Calculated properties

MnFe<sub>14</sub>Al in Cmmm, +1.5% uniaxial strain along [001]
functional: optPBE-vdW
magnetization M: 1.86 μB/atom